We ran DFT-r2SCAN on orthorhombic YSc₂Au₆ in Immm and found that its formation energy is -0.9 eV per atom.